First-principles data

| Formula | Space group | Case | Method | Result |
|---|---|---|---|---|
| LiCuAl2Ge4N8 | P1, no. 1 | - | the study of doping limits (r²SCAN, against HSE06's band edges) | p-type doping limit above the valence-band top 0.76 eV; n-type doping limit below the conduction-band bottom 1.06 eV; lower doping limit 0.76 eV |
| BaBi2O6 | P63/mcm, no. 193 | - | HSE06 hybrid DFT | energy of formation -1.32 eV per atom |
| Li2HfAl | F-43m, no. 216 | (331) facet | r2SCAN meta-GGA | surface energy 1.17 J/m² |
| Ba2YNbO6 | Fm-3m | - | r2SCAN meta-GGA | bulk modulus 148 GPa |
| NaBiV2O8 | C2/m, no. 12 | - | r²SCAN+U | density 4.34 g/cm³; energy above competing phases 88 meV/atom |
| Hf4Co7Si4 | P-43m, no. 215 | - | r2SCAN meta-GGA | largest atomic moment 1.26 μB; magnetisation 0.33 T; size of the spin polarisation at Fermi level 45 %; lead of parallel spins over the best other order 25 meV per magnetic atom |
| Laves phase RbBi2 | - | - | r²SCAN+rVV10 | mean surface energy of the equilibrium shape 0.33 J/m²; flatness of the equilibrium shape 1; elongation of the equilibrium shape 1; sphericity of the equilibrium shape 0.98; formation energy of a 5 nm particle -0.283 eV per atom |
| CuAl2-type dichromium boride | - | (312) facet, spin polarisation off | r2SCAN meta-GGA | surface energy 3.79 J/m² |
| Cd2GeI6 | P-3m1 | - | r²SCAN+D4 | bulk modulus 16 GPa |
| Ni2InSn2Sb | R-3m, no. 166 | - | GGA-PBEsol | shear modulus 33 GPa; Young's modulus 90 GPa |
| Fe2Co | I4/mmm, no. 139 | (110) facet | r2SCAN meta-GGA | work function 4.88 eV |
| Mg6ZnAlSbTe7 | Pma2, no. 28 | carriers: holes | HSE06 with spin-orbit coupling where it matters, at 300 K | density-of-states mass of the holes in HSE06 0.84 mₑ |
| Ti3BO | P21/c, no. 14 | - | r2SCAN meta-GGA | volume 11.5 Å³ per atom |
| Ca2LaMg2Ge2O8(AsO4) | I41/acd | - | HSE06 hybrid DFT | computed least direct gap 4.99 eV |
| Cs8Zr4Ti6Si6O35Te | P1, no. 1 | - | r2SCAN meta-GGA | density 4.09 g/cm³; energy above competing phases 50 meV/atom; cohesive energy 6.13 eV/atom |
| Th6N5F | C2/m, no. 12 | - | GGA-PBEsol | shear modulus 83 GPa; Young's modulus 216 GPa |
| ordered Sn0.25Ge0.75 | P-4m2, no. 115 | (001) facet | r2SCAN meta-GGA | surface energy 0.92 J/m² |
| Ir12Zn12B | Cm, no. 8 | - | r2SCAN meta-GGA | net moment 0.00 μB per atom |
| Zr2Si3 | Pmma, no. 51 | (100) facet | r2SCAN meta-GGA | work function 3.99 eV |
| V-phase Sc2AlSi2 | - | - | GGA-PBEsol | bulk modulus 108 GPa |
| Ti8SnO | C2221 | - | r2SCAN meta-GGA | density 5.28 g/cm³; energy above competing phases 40 meV/atom; cohesive energy 5.07 eV/atom; states at Fermi level 0.74 per eV per atom |
| TaPt7 | P4/mmm | - | r2SCAN meta-GGA | net moment 0.00 μB per atom |
| Mg5HfNb5O18(BO3) | Cc | no spin | r²SCANh | computed band gap 4.60 eV |
| LiAgSiTe3 | Cc, no. 9 | - | r²SCAN+rVV10 | energy of formation -0.34 eV per atom |
| RbReO4 | Pbcn | (111) surface | r²SCAN+rVV10 | surface energy 0.23 J/m² |
| potassium tetraperoxotantalate (K3Ta(O2)4) | I-42m, no. 121 | - | r²SCAN+rVV10 | shear modulus 21 GPa; Young's modulus 54 GPa |
| Lu4GaTe3 | Cmmm | - | GGA-PBEsol | volume 25.9 Å³ per atom |
| 3R-molybdenum sulfide selenide | R3m, no. 160 | - | r²SCAN+rVV10 | energy of formation -0.87 eV per atom |
| Ti3CO2 | Fddd, no. 70 | - | r2SCAN meta-GGA | energy of formation -2.19 eV per atom |
| Zr3NiO | Cmcm, no. 63 | - | r2SCAN meta-GGA | energy of formation -1.40 eV per atom |
| La2SiSb | Cmcm | - | r2SCAN meta-GGA | bulk modulus 54 GPa |
| breithauptite (nickel antimonide) | P63/mmc, no. 194 | slab: large | r2SCAN meta-GGA | adsorption energy of H by r2SCAN -0.30 eV; adsorption energy of CH3 by r2SCAN 0.90 eV; adsorption energy of H less that of CH3 by r2SCAN -1.20 eV |